Simulation summary

Compound	Space group	System	Theory	Result
Ga4AlP3Sb2	Cm	(010) surface, 6.1 Å film	optPBE-vdW	E_vac − E_CBM 4.94 eV
Zr3Ru2NiGa3	P-62m	(10-10) surface, 12.3 Å film	DFT-r2SCAN	E_vac − E_F 3.98 eV
Cd6S2Se3Te	P31m	(10-10) surface, 6.4 Å film	HSE12s	E_vac − E_VBM 6.31 eV
Ga6AlSb7	R3	neutral Al-on-Ga antisite (site 2 of 2), 28-atom cell, from the pure elements	DFT-r2SCAN	ΔE_f -0.04 eV